Computed values

Within r2SCAN meta-GGA, MgOY (Cmce, no. 64) is found to have an electric field gradient (EFG) Vzz at oxygen nuclei of 0.49 ×10²¹ V/m², an electric field gradient asymmetry η at the oxygen nucleus of 0.17, a size of the O NMR quadrupolar coupling CQ of 0.306 MHz and a highest nuclear quadrupole resonance frequency of oxygen of 0.091 MHz. Within r2SCAN meta-GGA, BeNa6S4 (P63mc, no. 186) is found to have an electric field gradient (EFG) Vzz at beryllium nuclei of -0.024 ×10²¹ V/m², an electric field gradient asymmetry η at the beryllium nucleus of 0.00, a size of the Be NMR quadrupolar coupling CQ of 0.030 MHz and a highest nuclear quadrupole resonance frequency of beryllium of 0.015 MHz. Within r2SCAN meta-GGA, AlMn5V4 (P4/mmm, no. 123) is found to have an electric field gradient (EFG) Vzz at aluminum nuclei of -1.03 ×10²¹ V/m², an electric field gradient asymmetry η at the aluminum nucleus of 0.00, a size of the Al NMR quadrupolar coupling CQ of 3.67 MHz and a highest nuclear quadrupole resonance frequency of aluminum of 1.10 MHz. Within r2SCAN+rVV10, Rb2Ag2VTe4 (C222) is found to have an electric field gradient (EFG) Vzz at rubidium nuclei of -1.67 ×10²¹ V/m², an electric field gradient asymmetry η at the rubidium nucleus of 0.91, a size of the Rb NMR quadrupolar coupling CQ of 5.39 MHz, a highest nuclear quadrupole resonance frequency of rubidium of 3.04 MHz, an electric field gradient (EFG) Vzz at vanadium nuclei of 3.53 ×10²¹ V/m² and an electric field gradient asymmetry η at the vanadium nucleus of 0.17.